DFT results

DFT-PBE gives the (001) face of GeSiN2O in P2_1 (4.8-Å-thick slab) an ionization energy of 6.50 eV.